At the r²SCAN+rVV10 level, barium neodymium protactinium arsenide (Ba2NdPaAs4) (P2/m, no. 10) (remark: 4f levels left out) shows a formation energy relative to the convex hull of 4 meV per atom, a mass density of 6.46 g/cc and a ΔEf with SOC of -1.468 eV/atom.